Computed values

At the rev-vdW-DF2 level, a 4-layer stack of H-MoTe2 in AbA BcB AbA BcB stacking (sites lettered from the bottom, anions in capitals, doped by two symmetric gates, carriers at 300 K, atoms held fixed) (remark: not checked against measurements; rough if the carriers fill a light pocket) shows an EF − EV at p = 3×10¹³ cm⁻² of 4 meV, an EF − EV at p = 1×10¹³ cm⁻² of 28 meV, an EF − EV at p = 0.3×10¹³ cm⁻² of 58 meV, an EF − EC at n = 0.3×10¹³ cm⁻² of -74 meV, an EF − EC at n = 1×10¹³ cm⁻² of -41 meV and an EF − EC at n = 3×10¹³ cm⁻² of -8 meV.